Simulation summary

## Ag5Pb2O6 [C2/m, No. 12]
r²SCAN results
net magnetic moment: 0.1 μB/atom

## La2CoMoO6 [P2_1/c, No. 14]
r2SCAN+U results
net magnetic moment: 0.0 μB/atom

## Cs2NiO3 [Cmcm, No. 63]
r2SCAN+U results
net magnetic moment: 0.0 μB/atom

## EuICl [Pnma, No. 62]
r2SCAN+rVV10 results
net magnetic moment: 2.3 μB/atom

## WReB4 [Pmm2]
r²SCAN results
net magnetic moment: 0.0 μB/atom

## K2PtIrTe4 [P-3m1, No. 164]
r²SCAN results
net magnetic moment: 0.0 μB/atom

## AgNbI6 [P-31c, No. 163]
r2SCAN+rVV10 results
net magnetic moment: 0.0 μB/atom

## Li2SnS3 [C2/m, No. 12]
HSEsol results
net magnetic moment: 0.0 μB/atom

## KLiO2 [C2, No. 5]
r²SCAN results
net magnetic moment: 0.0 μB/atom

## TlCu2VO4 [P-421c]
GGA-PBEsol results
net magnetic moment: 0.0 μB/atom

## CaTa2O6 (calcium metatantalate) [Aea2, No. 41]
r²SCAN results
net magnetic moment: 0.0 μB/atom

## Cs3YSb2 [Ibam]
r²SCAN results
net magnetic moment: 0.0 μB/atom